Simulation summary

rock-salt CaO with 1 Be for Ca in 16 formula units, stress-free / LDA (remark: not checked against measurements) / energy with respect to 0.937 rock-salt CaO + 0.063 wurtzite BeO 123.2 meV per formula unit